Simulation summary

1. NbPt4Pd2, slab model of the (110) surface, ~11 Å thick, indexed on the ordered crystal's axes, outermost Pd replaced by Ni: LDA DOS near E_F (about ±0.2 eV) 0.866 states/eV per atom
2. TaNi4P2 (P42/mnm), (001) surface, 5.2 Å film: r²SCAN DOS near E_F (about ±0.2 eV) 0.840 states/eV per atom